crystal & space group & system & method & remark & total magnetic moment per cell [μB] & highest spin moment of any atom [μB] \\
\hline
In$_2$Ga$_3$PAs$_4$ & Cm & neutral vacancy on the gallium sublattice ($\mathrm{V_{Ga}}$) (site 1 of 3), 30 atoms per supercell & PBEsol & doubtful: the moment doesn't fit the electron count, so bands are partly filled on this k-mesh & 0.671 & 0.076 \\
cubic SrTiO$_3$ & - & neutral vacancy on the titanium sublattice ($\mathrm{V_{Ti}}$), 40 atoms per supercell & PBEsol & doubtful: the moment doesn't fit the electron count, so bands are partly filled on this k-mesh & 3.333 & 0.371 \\
In$_2$GaAlO$_6$ & P$\bar{6}$m2 & titanium dopant on an indium site ($\mathrm{Ti_{In}}$), site fraction 1/6 & PBE & doubtful: the moment doesn't fit the electron count, so bands are partly filled on this k-mesh & 0.686 & 0.562 \\
Zn$_2$PBr & R3m & neutral vacancy on the bromine sublattice ($\mathrm{V_{Br}}$), 28 atoms per supercell & PBEsol & doubtful: the moment doesn't fit the electron count, so bands are partly filled on this k-mesh & 0.505 & 0.032 \\